| compound | system | theory | remark | result |
|---|---|---|---|---|
| FE Hf₀.₅Zr₀.₅O₂(001) (Pca2_1) between Si-terminated CoSi₂(001) plates with no voltage across them | 8 cation planes thick, ordered alloy, fluorite-type CoSi2 strained to fit the film, abrupt single-domain model, polarization counted from cubic fluorite, with 1/2 O added and 1/2 H added for each outermost cation at its top interface, polarized away from the top interface | r²SCAN+rVV10 | not checked against measurements; the electrode is strained by up to 5.1%; an electrode reconstructed | out-of-plane zero-field polarization of the structure in the film's middle (counted from cubic fluorite) 46.3 μC/cm²; electric displacement field in the film's middle 44.1 μC/cm²; out-of-plane strain in the film's middle (relative to the bulk at the same in-plane lattice) 0.2 % |
| shorted metal-ferroelectric-metal structure of Pca2_1 Hf₀.₅Zr₀.₅O₂(111) with Ru(0001) as top and bottom electrodes | 6 cation planes thick, ordered alloy, hcp Ru strained to fit the film, abrupt single-domain model, polarization counted from cubic fluorite, with Pt in place of the metal of the electrode's first plane at its top interface, polarized away from the top interface | r²SCAN+rVV10 | not checked against measurements | out-of-plane zero-field polarization of the structure in the film's middle (counted from cubic fluorite) 29.2 μC/cm²; electric displacement field in the film's middle 28.3 μC/cm²; out-of-plane strain in the film's middle (relative to the bulk at the same in-plane lattice) 0.0 %; mean out-of-plane polar cation-anion offset in the bulk 0.17 Å |
| a shorted capacitor of wurtzite Al0.67Sc0.33N (0001) between Ti-ended TiN(111) electrodes | 8 cation planes thick, ordered alloy with zigzag chains of the rarer cation, rock-salt TiN strained to fit the film, single domain, with Y in place of all the outermost cations at its top interface, polarized toward the top interface | r²SCAN+rVV10 | not checked against measurements; the electrode is strained by up to 5.6%; an interface reacted | out-of-plane zero-field polarization of the structure in the film's middle (counted from the layered hexagonal structure) 109.3 μC/cm²; electric displacement field in the film's middle 110.2 μC/cm²; out-of-plane strain in the film's middle (relative to the bulk at the same in-plane lattice) 0.5 % |
| a shorted capacitor of polar (Pca21) Hf0.5Zr0.5O2 (001) between Mo(110) electrodes | 8 cation planes thick, ordered alloy, bcc Mo strained to fit the film, abrupt single-domain model, polarization counted from cubic fluorite, with Ti in place of the metal of the electrode's first plane at its top interface, polarized away from the top interface | r²SCAN+rVV10 | not checked against measurements | out-of-plane zero-field polarization of the structure in the film's middle (counted from cubic fluorite) 59.3 μC/cm²; electric displacement field in the film's middle 60.8 μC/cm²; out-of-plane strain in the film's middle (relative to the bulk at the same in-plane lattice) -0.2 %; mean out-of-plane polar cation-anion offset in the bulk 0.29 Å |
| a shorted capacitor of wurtzite Al0.86Sc0.14N (0001) between W-ended WN(0001) electrodes | 8 cation planes thick, ordered alloy with zigzag chains of the rarer cation, NiAs-type WN strained to fit the film, abrupt single-domain model | r²SCAN+rVV10 | not checked against measurements | out-of-plane zero-field polarization of the structure in the film's middle (counted from the layered hexagonal structure) 125.8 μC/cm²; electric displacement field in the film's middle 127.8 μC/cm²; out-of-plane strain in the film's middle (relative to the bulk at the same in-plane lattice) 0.2 %; mean out-of-plane polar cation-anion offset in the bulk 0.56 Å |
| a shorted capacitor of tetragonal (P4mm) PbTiO3 (001) on SrO-ended SrRuO3(001) and under SrO-ended SrVO3(001) | 17 cation planes thick, ending in TiO2, cubic perovskite SrRuO3 and cubic perovskite SrVO3 strained to fit the film, abrupt single-domain model, polarized away from the top interface | r²SCAN+rVV10 | not checked against measurements; carriers spilled into the film in r2SCAN+rVV10, so barriers and fields reflect a pinned band edge, not the interface | out-of-plane zero-field polarization of the structure in the film's middle 62.2 μC/cm²; electric displacement field in the film's middle 59.9 μC/cm² |
| (001)-oriented tetragonal P4mm PbTiO₃ sandwiched between SrO-terminated SrRuO₃(001) (bottom) and Ag(001) (top), with the electrodes shorted | 17 cation planes thick, ending in TiO2, cubic perovskite SrRuO3 and fcc Ag strained to fit the film, abrupt single-domain model, polarized away from the top interface | r²SCAN+rVV10 | not checked against measurements; the top electrode is strained by up to 5.0%; carriers spilled into the film in r2SCAN+rVV10, so barriers and fields reflect a pinned band edge, not the interface | out-of-plane zero-field polarization of the structure in the film's middle 68.2 μC/cm² |